{"formula": "diffusion of thorium atoms along the Σ9 coincidence-site-lattice symmetric tilt boundary (114)[1-10] in fcc iridium", "xc": "DFT-PBEsol", "remark": "the same calculation in r2SCAN missed its lab check", "migration barrier of the pair of substitutional Th and a vacancy on Ir sites (along [1-10]) [eV]": 2.07, "migration barrier of the pair of substitutional Th and a vacancy on Ir sites (along [22-1]) [eV]": 4.84}
{"formula": "InGaZnO4", "sg": "P2/m", "case": "Al on Ga's site next to interstitial O, with its cations ordered, net spin 1 μB at charge -1 and 0 μB at charge -2, in a metastable form at charge -2", "xc": "DFT-HSE06", "remark": "one charge is never the lowest (negative U); the pair isn't bound at some charges; such energies were too low in their lab check", "vertical photoionization energy (electron release from charge -2) [eV]": 1.95, "vertical emission energy if radiative (hole capture at charge -2) [eV]": 1.07}
{"formula": "a-Si4O5N2", "case": "reaction Si-O + HCl → Si-Cl + H-O of one molecule with one Si-O bond, at one Si–O–Si linkage of 131°, 1.63 Å breaking bond selected for a low-energy saddle point, target Si bonded to 3 O and 1 N, leaving O to 2 Si", "xc": "r²SCAN+rVV10", "remark": "a learned potential made the glass", "zero-point correction to the energy of the molecule beside the bond before it reacts (relative to the free gas and the empty glass) [eV]": 0.05}
{"formula": "amorphous Ga-Zn mixed oxide with a molar Ga-to-Zn ratio of 2:1", "case": "O atom (neighbours Ga at 1.87 Å (which has 4 O), Ga at 1.87 Å (4 O), Zn at 1.92 Å (4 O); 3.9 Å from the defect) at an O vacancy (charge 0; the missing O was bonded to 3 Ga; nearest metals Ga at 1.4 Å, Ga at 2.2 Å, Ga at 2.8 Å, Zn at 3.3 Å and Ga at 3.3 Å)", "xc": "HSE06 on r²SCAN geometries", "remark": "such values missed their lab check; a learned potential made the glass", "quadrupole coupling C_Q of ¹⁷O [MHz]": 7.18, "field-gradient asymmetry η": 0.42}
{"formula": "heavily cadmium-doped InAlP2 (P-4m2) with 12.5% indium-site substitution (1.4×10²¹ cm⁻³)", "case": "ordered alloy, periodic dopants in charge state q = 0, undoped lattice parameters from r2SCAN, w/o SOC", "xc": "LAK on r²SCAN geometries", "remark": "not checked against measurements", "calculated band gap of the undoped host [eV]": 2.322}
{"formula": "orthorhombic ZrSi2", "sg": "Cmcm", "case": "vacancy-mediated Co diffusion, replacing Zr, paired with a vacancy on the Zr sublattice, axis lengths c < a < b", "xc": "optB86b-vdW on r²SCAN geometries", "remark": "the same calculation in r2SCAN missed its lab check", "activation energy of diffusion at a fixed vacancy concentration [eV]": 2.93}
{"formula": "amorphous mixed oxide of indium, gallium and zinc in the atomic proportions 3:2:1", "case": "Zn atom (bonded to 4 O; 3.39 Å from the defect) at an O vacancy holding one H (charge -1; as H on metal; the missing O was bonded to 2 In and 1 Ga; nearest metals In at 1.9 Å, In at 2.1 Å, Ga at 2.4 Å, Ga at 3.3 Å and Ga at 3.4 Å)", "xc": "LAK on r²SCAN geometries", "remark": "such values missed their lab check; a learned potential made the glass; it may ionize in a larger cell; metals trap two of the electrons, and in HSE06 such forms are almost never as stable as charge +1", "quadrupole coupling C_Q of ⁶⁷Zn [MHz]": 7.6}
{"formula": "otherwise H-terminated Si(111)", "case": "band of the rock of BH3 bonded to Si (2 modes per cell) at the reacting site after the step B2H6(g) → BH3* + BH3(g) (at two neighbouring top atoms (bare Si and bare Si)), simulation cell of 1.2 nm²", "xc": "rev-vdW-DF2", "remark": "the product may have lower forms", "harmonic wavenumber (intensity-weighted mean) [cm-1]": 569}